| compound | case | method | remark | result |
|---|---|---|---|---|
| M-phase (P21/c) Hf0.5Zr0.5O2 (-111) film with 5 layers of metal ions and vacuum on both sides | alternating Hf and Zr planes, 6 H2O adsorbed per 44 Å² cell on each surface | r2SCAN+rVV10 | not checked against measurements; some molecules are loosely bound and turn easily; sensitive to the arrangement of H; the k-mesh can miss a band edge | bulk-based electron affinity of the surface with the higher vacuum level 1.34 eV; bulk-based EA of the surface with the lower E_vac 1.30 eV |
| free-standing (011) slab of polar orthorhombic (Pca21) HfO2 with 6 cation layers | c-axis polarization, 37 Å² cell, 3 H2O added to each surface, 1 H⁺ relocated from the positively poled to the negatively poled surface | r2SCAN+rVV10 | not checked against measurements; some molecules are loosely bound and turn easily; sensitive to the arrangement of H; the k-mesh can miss a band edge | bulk-based EA of the positively polarized surface 1.48 eV; EA (bulk band edge, negative polar face) 1.69 eV |
| M-phase (P21/c) ZrO2 (010) film with 8 layers of metal ions and vacuum on both sides | pristine surface | HSE06 on r2SCAN+rVV10 geometries | not checked against measurements; the k-mesh can miss a band edge | bulk-referenced electron affinity (average of the two surfaces) 3.59 eV |
| unsupported 12-cation-layer slab model of the rutile (P42/mnm) TiO2 (001) surface | pristine surface | one-shot HSE06 on r2SCAN+rVV10 orbitals and geometries | not checked against measurements; one-shot gaps come out too wide in this compound; the k-mesh can miss a band edge | bulk-referenced electron affinity (average of the two surfaces) 2.83 eV |